DFT results

boron nitride, primary B recoil, hexagonal BN structure, atom with 3 N neighbours, 192 atoms at 0 K, lattice from r2SCAN+rVV10, recoil direction [0.37 -1 0.63 0.62] (58° from a bond), passing 0.6 Å from the N atom 4.1 Å along the path, one run with a 39.1 eV recoil by r2SCAN (remark: not checked against measurements; run without spin, though a magnetic state lies lower) -> excess energy of the relaxed damaged cell over the undamaged cell 15.92 eV